| compound | space group | case | method | remark | result |
|---|---|---|---|---|---|
| Zr2NiS4 | Cm | - | r2SCAN+rVV10 | - | formation energy from the elements -1.65 eV atom⁻¹ |
| Mo2STe3 | P3m1 | neutral O interstitial, 36-atom cell, from the pure elements | r2SCAN | doubtful: it includes the strain energy of another functional's geometry | formation enthalpy 1.21 eV |
| Nb₂Te | #129 | - | HSE06+D3(BJ) | - | average DOS within approximately ±0.4 eV of the Fermi level 0.540 states/eV per atom |
| Ni₂SnSb | - | slab cut parallel to the (010) plane, approximately 10 Å thick, indexed in the ordered unit cell, with In on the outermost Sn sites | LDA | - | E_vac − E_F 4.38 eV |
| YFe₂GeP | #107 | - | SOGGA | doubtful: it includes the strain energy of another functional's geometry | formation energy from the elements -0.89 eV atom⁻¹ |
| Si₂S₃Se | #8 | - | r2SCAN+D4 | - | formation energy from the elements -0.74 eV atom⁻¹ |
| Cs3Au2I | P4/mmm | neutral Au vacancy, 24-atom cell, from the pure elements | HSE06 | doubtful: it includes the strain energy of another functional's geometry | formation enthalpy 0.65 eV |
| (010) TlHfS₂F surface | #11 | 7.3 Å thick | PBEsol | - | electron affinity (EA) 3.68 eV |